Crystal  Method  Remark  E(chemisorbed) − E(free gas) [eV]
one CO2 molecule on free-standing monolayer 1H-MoS2 with a hole of one ring (three Mo and three S columns)  HSE06-D3(BJ) on r²SCAN+rVV10 geometries  r2SCAN+rVV10 missed its lab check on the few such cases measured; the empty sheet may be in a higher spin state; one such state, which may not be the lowest  -3.35